c-BN, Mn replacing B (MnB), q = 0, S = 2, ~D2d / PBEsol on HSE06 geometries (remark: the ground state is unsure) / total net spin on boron atoms: 0.26 electrons / total net spin on manganese atoms: 3.25 electrons / total net spin on nitrogen atoms: 0.49 electrons